{"formula": "O-site N with added H close to the a-HfO2/a-In2O3 interface", "case": "depth in a-In2O3 = 5.5 Å, relative to interface 1", "xc": "HSE06", "remark": "one site in one model; a metastable level; the glass itself may hold the carrier; the passivant doesn't stay bonded at the defect; includes a wider rearrangement of the stack; this method missed its lab check", "Fermi level above the amorphous In2O3 VBM at which charge states +2 and +1 have equal formation energy [eV]": 1.56}